Calculated properties

Crystal & Symmetry & Method & Bulk elastic modulus [GPa] \\
\hline
DyMgRbSe$_3$ & Cmcm, No. 63 & r2SCAN & 25 \\
Al$_6$Co$_5$ & Immm, No. 71 & r2SCAN & 152 \\
Al$_2$Cu$_2$S$_3$Se & C2, No. 5 & r2SCAN & 84 \\
Cu$_4$Ge$_6$Zr$_3$ & I4/mmm, No. 139 & r2SCAN & 129 \\
LiNi$_6$Si$_4$ & P$\bar{6}$m2, No. 187 & r2SCAN & 172 \\
Cd$_2$P$_4$SiSn & I$\bar{4}$, No. 82 & r2SCAN & 73 \\
Ga$_3$PdSr$_2$ & P$\bar{6}$m2, No. 187 & r2SCAN & 51 \\
Cu$_2$FeNa$_3$O$_6$ & C2/m, No. 12 & r²SCAN+U & 127 \\
Ba$_2$GeSb$_2$ & P2$_1$/c, No. 14 & r²SCAN+rVV10 & 33 \\
Cd$_7$RhSb$_{32}$Sn$_{16}$Zn$_8$ & P$\bar{4}$, No. 81 & r²SCAN+rVV10 & 48 \\
AlLa$_2$Te & Cmcm, No. 63 & r²SCAN+rVV10 & 55 \\
La$_2$S$_5$Zr & Pnma, No. 62 & r2SCAN & 79 \\
Ca$_7$FeO$_{48}$Ru$_{16}$ & P$\bar{3}$1m, No. 162 & r2SCAN & 114 \\
Ba$_2$FInO$_3$ & P4/nmm, No. 129 & r2SCAN & 91 \\
CdPt$_2$ & Fd$\bar{3}$m, No. 227 & r²SCAN+rVV10 & 186 \\
O$_2$RbSm & R$\bar{3}$m, No. 166 & r2SCAN & 82 \\
InGaN2 & I-42d & r²SCAN+rVV10 & 170 \\
GdISi & P$\bar{3}$m1, No. 164 & r²SCAN+rVV10 & 34 \\
AgAs$_{32}$Be$_{16}$Sn$_{15}$ & P$\bar{4}$, No. 81 & r2SCAN & 68 \\
AcB$_6$ & Pm$\bar{3}$m, No. 221 & r2SCAN & 179 \\
CuGaSeTe & Cc, No. 9 & r2SCAN & 61 \\
O$_3$SiTi & C2/m, No. 12 & r²SCAN+U+rVV10 & 144 \\
Cu$_2$S$_2$SiTe$_2$Zn & C2, No. 5 & r2SCAN & 65 \\
Nb$_3$Ni$_2$ & I4/mmm, No. 139 & r2SCAN & 192 \\